Simulation summary

| Crystal | Symmetry | Case | Functional | Remark | Result |
|---|---|---|---|---|---|
| Cr5 Ir1 | P4/mmm | Ni-on-Ir substitution, substitution level 1/4 | PBEsol | - | electronic DOS in a window of about ±0.4 eV centered on the Fermi energy 1.088 states/eV per atom; spin polarization near the Fermi level 5.59 %; M_tot per cell 3.035 μB; maximum site-projected spin moment 0.455 μB |
| Cu1 Pd9 Pt2 | P4/mmm | Cd-on-Pd substitution (site 4 of 4), 5.56% Cd-doped | vdW-DF3-opt2 | - | electronic DOS in a window of about ±0.4 eV centered on the Fermi energy 1.373 states/eV per atom |
| ordered PtS0.75Te1.25 | P3m1 | neutral Pt-site vacancy (site 4 of 4), calculated in a cell of 36 atoms | HSE06+D3(BJ) | - | electronic DOS in a window of about ±0.4 eV centered on the Fermi energy 0.287 states/eV per atom |
| Fe4 Ga4 Y3 | I-42m | - | r²SCAN | - | electronic DOS in a window of about ±0.4 eV centered on the Fermi energy 0.729 states/eV per atom; spin polarization near the Fermi level -7.87 %; maximum site-projected spin moment 2.468 μB |
| Ba6PtAu2Zn | R3 | - | PBEsol | - | electronic DOS in a window of about ±0.4 eV centered on the Fermi energy 0.786 states/eV per atom |
| Ge4 Hf1 Ni6 | P-6m2 | Fe-on-Ni substitution (11-fold site), substitution level 1/18 | r2SCAN+rVV10 | - | electronic DOS in a window of about ±0.4 eV centered on the Fermi energy 0.495 states/eV per atom |
| MgLaCuZn | F-43m | neutral Cu-on-Mg antisite, 32-atom cell | r2SCAN+rVV10+SOC | - | electronic DOS in a window of about ±0.4 eV centered on the Fermi energy 0.534 states/eV per atom |
| Al1 O1 Zr6 | R-3 | - | HISS | - | electronic DOS in a window of about ±0.4 eV centered on the Fermi energy 0.579 states/eV per atom |
| Rh1 Sn4 | C2/m | neutral Sn-site vacancy, calculated in a cell of 30 atoms | PBEsol | - | electronic DOS in a window of about ±0.4 eV centered on the Fermi energy 0.446 states/eV per atom |
| Pt2 Si2 Ti1 Zr1 | Pmc21 | - | PBEsol | doubtful: the average over energy may be far from the value at the Fermi level itself, and can even change the other way | electronic DOS in a window of about ±0.4 eV centered on the Fermi energy 0.374 states/eV per atom |
| hexagonal Ti5Si3 | - | Co-on-Ti substitution (15-fold site), substitution level 1/20 | mBEEF | - | electronic DOS in a window of about ±0.4 eV centered on the Fermi energy 0.705 states/eV per atom |
| RhPtPdSn | Pmmm | neutral Sn-on-Rh antisite, 32-atom cell | PBEsol | - | electronic DOS in a window of about ±0.4 eV centered on the Fermi energy 0.551 states/eV per atom |
| ordered Mg2.5Zn0.5In | C2/m | neutral Zn-site vacancy, calculated in a cell of 32 atoms | LDA | - | electronic DOS in a window of about ±0.4 eV centered on the Fermi energy 0.375 states/eV per atom |
| C2 Nb1 Sc1 | P63/mmc | La-on-Sc substitution, substitution level 1/8 | r²SCAN | - | electronic DOS in a window of about ±0.4 eV centered on the Fermi energy 0.278 states/eV per atom |
| Pt2Se3Te | P2/m | - | optB86b-vdW | - | electronic DOS in a window of about ±0.4 eV centered on the Fermi energy 0.308 states/eV per atom |
| Hf1 Si2 Ta1 W2 | Fmm2 | Ti-on-W substitution, 25% Ti-doped | rev-vdW-DF2 | - | electronic DOS in a window of about ±0.4 eV centered on the Fermi energy 0.658 states/eV per atom |
| shandite Co3Sn2Se2 | - | neutral Co-site vacancy, calculated in a cell of 28 atoms | PBEsol | - | electronic DOS in a window of about ±0.4 eV centered on the Fermi energy 0.647 states/eV per atom; maximum site-projected spin moment 0.000 μB |
| BaPt2Al2 | I4/mmm | - | WC | - | electronic DOS in a window of about ±0.4 eV centered on the Fermi energy 0.505 states/eV per atom |
| Mo2 Nb1 S8 Ti1 | Imm2 | neutral Mo-site vacancy, calculated in a cell of 24 atoms | rVV10 | doubtful: the cell, or its vacuum, may be too small for this result | electronic DOS in a window of about ±0.4 eV centered on the Fermi energy 0.468 states/eV per atom; spin polarization near the Fermi level 10.63 %; M_tot per cell 2.016 μB |
| Au1 Cu5 Sn6 | R-3 | In-on-Sn substitution, substitution level 1/12 | PBEsol | - | electronic DOS in a window of about ±0.4 eV centered on the Fermi energy 0.324 states/eV per atom |
| Mn4 N3 Zn1 | P63/mmc | Cd-on-Zn substitution, 25% Cd-doped | PBEsol | - | electronic DOS in a window of about ±0.4 eV centered on the Fermi energy 0.608 states/eV per atom; spin polarization near the Fermi level -18.12 %; M_tot per cell 33.55 μB; maximum site-projected spin moment 2.272 μB |
| Al4 Au8 Ca1 | C2/m | neutral interstitial Al, calculated in a cell of 26 atoms | r²SCAN | - | electronic DOS in a window of about ±0.4 eV centered on the Fermi energy 0.285 states/eV per atom |
| Al1 Co2 Mn1 | Fm-3m | Cu-on-Co substitution, substitution level 1/16 | HSE06 | - | electronic DOS in a window of about ±0.4 eV centered on the Fermi energy 0.451 states/eV per atom; spin polarization near the Fermi level -30.94 %; M_tot per cell 42.45 μB; maximum site-projected spin moment 3.525 μB |
| BaCaCu2Si2 | P-3m1 | neutral Si-on-Cu antisite, 24-atom cell | PBEsol | - | electronic DOS in a window of about ±0.4 eV centered on the Fermi energy 0.523 states/eV per atom |
| Hf1 Pt1 Se6 Zr1 | P3m1 | neutral antisite Pt on the Se sublattice (site 5 of 6), calculated in a cell of 36 atoms | rVV10 | - | electronic DOS in a window of about ±0.4 eV centered on the Fermi energy 0.106 states/eV per atom |
| Cu2 In2 Pd1 Pt1 Zr2 | P-4m2 | neutral antisite In on the Pd sublattice, calculated in a cell of 32 atoms | PBEsol | - | electronic DOS in a window of about ±0.4 eV centered on the Fermi energy 0.315 states/eV per atom |
| Co1 Si1 Zr1 | Pnma | Ta-on-Zr substitution, substitution level 1/8 | PBEsol | - | electronic DOS in a window of about ±0.4 eV centered on the Fermi energy 0.697 states/eV per atom |
| Al1 Co2 Ta1 | Fm-3m | Ni-on-Co substitution, substitution level 1/16 | r²SCAN | - | electronic DOS in a window of about ±0.4 eV centered on the Fermi energy 0.199 states/eV per atom; spin polarization near the Fermi level 79.10 %; M_tot per cell 17 μB; maximum site-projected spin moment 1.265 μB |
| O5 Ti4 | I4/m | Cd-on-Ti substitution, 6.25% Cd-doped | AM05 | - | electronic DOS in a window of about ±0.4 eV centered on the Fermi energy 0.410 states/eV per atom |
| Rh1 Ru3 | P63/mmc | - | HSE06 | - | electronic DOS in a window of about ±0.4 eV centered on the Fermi energy 0.692 states/eV per atom |
| Nb1 Si2 Ta2 | P4/mbm | Mn-on-Nb substitution, substitution level 1/6 | TPSS | - | electronic DOS in a window of about ±0.4 eV centered on the Fermi energy 0.521 states/eV per atom; spin polarization near the Fermi level -3.10 %; M_tot per cell 3.499 μB; maximum site-projected spin moment 3.035 μB |
| Ca1 Se6 Y5 | C2/m | - | BEEF-vdW | - | electronic DOS in a window of about ±0.4 eV centered on the Fermi energy 0.454 states/eV per atom |